Formula & Space group & Case & Functional & Result \\
\hline
orthorhombic CoMnSi (100) surface & Pnma & t$_{film}$ = 8.6 Å & DFT (LDA) & work function Φ 3.96 eV \\
GaInCdO$_{4}$ & Imma & - & DFT-PBE & lattice constant a 6.282 Å; unit cell dimension b 6.499 Å; c 9.051 Å; density ρ 6.488 g cm⁻³; average nearest-neighbor distance 2.088 Å; average bond length from Ga to its 6 closest atoms 2.061 Å \\